Crystal, Symmetry, Case, Theory, Remark, Result
SrCa2Al, #99, "(110) facet, film thickness 5.4 Å", DFT-PBEsol, -, electron work function 2.76 eV
Ga2SiS, #122, -, vdW-DF-cx, doubtful: it includes the strain energy of another functional's geometry, E_f -0.30 eV per atom
Y3Cu3AlIn2, #38, -, AM05, doubtful: it includes the strain energy of another functional's geometry, E_f -0.45 eV per atom
CuAl2-type Ta2Ni, -, "Ni-site In (In_{Ni}), substitution level 1/8", MS0, -, density of states within about 0.4 eV of the Fermi energy 0.874 states/eV per atom
MgMnAu2, -, "slab model of the (110) surface, approx. thickness 9 Å, Zn instead of the outermost Mg", DFT-PBEsol, -, average nearest-neighbor distance 2.708 Å; height difference Δz between the highest and lowest atoms 6.663 Å; nearest-neighbour distance from a substitution site to the rest of the slab 2.699 Å
GdCd3, P63/mmc, "(0001) surface, 7.4 Å film", DFT (r2SCAN), doubtful, density of states within about 0.2 eV of the Fermi energy 0.559 states/eV per atom
SrFeCr2O8, #164, "neutral H interstitial (H_{i}), periodic cell with 36 atoms", DFT (r2SCAN), -, maximum atomic displacement in the host lattice 0.379 Å
Ti3GaO, #63, "Ti-site Zr (Zr_{Ti}) (site 2 of 2), substitution level 1/18", hybrid DFT (HSE06), -, energy of substitution 0.31 eV
platinum dibismuthide, #164, "neutral O interstitial (O_{i}), periodic cell with 27 atoms", TM, -, density of states within about 0.4 eV of the Fermi energy 0.504 states/eV per atom
ZrCo2P2, -, "slab model of the (100) surface, thickness: approx. 7 Å, indexing: ordered cell, substitution: Cu for outermost Co", DFT (r2SCAN), -, density of states within about 0.2 eV of the Fermi energy 0.528 states/eV per atom
In3TiSn2O6, #12, -, DFT (r2SCAN), -, average nearest-neighbor distance around Sn (CN = 2) 2.280 Å; average nearest-neighbor distance around Ti (CN = 2) 1.977 Å
Bi2MoO6, #12, -, DFT (LDA), doubtful: it includes the strain energy of another functional's geometry, E_f -1.92 eV per atom
Ru2Co, #187, "(11-20) facet, film thickness 7.9 Å", HSEsol, -, electron work function 4.28 eV
InGaLu2O6, #12, -, DFT-PBEsol, -, polycrystalline shear wave velocity 3.019 km/s; Debye temperature derived from elastic moduli 448.8 K
Ti2CoZn, #123, "(110) facet, film thickness 4.2 Å", SOGGA, doubtful: it includes the strain energy of another functional's geometry, specific surface energy 2.06 J m-2
Au12Ag3Cu, #123, "neutral native Ag interstitial (Ag_{i}), 32-atom simulation cell, with respect to the elemental phases", r2SCAN+SOC, doubtful: it includes the strain energy of another functional's geometry, defect formation enthalpy ΔHf 2.93 eV